Computed values

When iron gallium germanide (FeGaGe) (Fddd) is calculated with DFT-r2SCAN, the mean Bader effective charge Q_B of Fe is -0.02 e, the mean Bader effective charge Q_B of Ga is 0.14 e and the mean Bader effective charge Q_B of Ge is -0.13 e. When CaAl2TeO6 (C2/c) is calculated with DFT-r2SCAN, the mean Bader effective charge Q_B of Ca is 1.61 e, the mean Bader effective charge Q_B of Al is 2.57 e, the mean Bader effective charge Q_B of Te is 2.44 e and the mean Bader effective charge Q_B of O is -1.53 e. We ran DFT-r2SCAN on the Ba-Ir-Ag compound Ba12IrAg6 (R-3) and found that its mean Bader effective charge Q_B of Ba is 0.99 e, its mean Bader effective charge Q_B of Ir is -2.09 e and its mean Bader effective charge Q_B of Ag is -1.63 e. We ran DFT-r2SCAN on Sr3P2S8 (P-3m1) and found that its mean Bader effective charge Q_B of Sr is 1.61 e, its mean Bader effective charge Q_B of P is 1.82 e and its mean Bader effective charge Q_B of S is -1.06 e. When yttrium rhodium palladium germanide (Y2RhPd3Ge4) (P-4m2) is calculated with DFT-r2SCAN, the mean Bader effective charge Q_B of Y is 1.78 e, the mean Bader effective charge Q_B of Rh is -0.67 e, the mean Bader effective charge Q_B of Pd is -0.89 e and the mean Bader effective charge Q_B of Ge is -0.06 e. When yttrium zirconium antimonide (Y3ZrSb4) (Cmmm) is calculated with r2SCAN+rVV10, the mean Bader effective charge Q_B of Y is 1.70 e, the mean Bader effective charge Q_B of Zr is 1.59 e and the mean Bader effective charge Q_B of Sb is -1.67 e. When C17H17BrO4 (P-1) is calculated with r2SCAN+rVV10, the mean Bader effective charge Q_B of C is 0.22 e, the mean Bader effective charge Q_B of H is 0.06 e, the mean Bader effective charge Q_B of O is -1.17 e and the mean Bader effective charge Q_B of Br is -0.08 e. When tin bismuth arsenide (SnBiAs) (C2/m) is calculated with r2SCAN+rVV10, the mean Bader effective charge Q_B of Sn is 0.50 e, the mean Bader effective charge Q_B of Bi is 0.15 e and the mean Bader effective charge Q_B of As is -0.65 e. When francium radium niobium oxide (Fr2RaNb2O7) (C2/m) is calculated with DFT-r2SCAN, the mean Bader effective charge Q_B of Fr is 0.87 e, the mean Bader effective charge Q_B of Ra is 1.62 e, the mean Bader effective charge Q_B of Nb is 2.78 e and the mean Bader effective charge Q_B of O is -1.27 e. When the Ca-Pd-Ag compound CaPd2Ag3 (P6/mmm) is calculated with DFT-r2SCAN, the mean Bader effective charge Q_B of Ca is 1.46 e, the mean Bader effective charge Q_B of Pd is -0.51 e and the mean Bader effective charge Q_B of Ag is -0.15 e. When Mg4Rh7Sb6 (Im-3m) is calculated with DFT-r2SCAN, the mean Bader effective charge Q_B of Mg is 1.63 e, the mean Bader effective charge Q_B of Rh is -0.84 e and the mean Bader effective charge Q_B of Sb is -0.10 e. When Tl3InAt4 (I4/mmm) is calculated with r2SCAN+rVV10, the mean Bader effective charge Q_B of Tl is 0.52 e, the mean Bader effective charge Q_B of In is 0.56 e and the mean Bader effective charge Q_B of At is -0.53 e.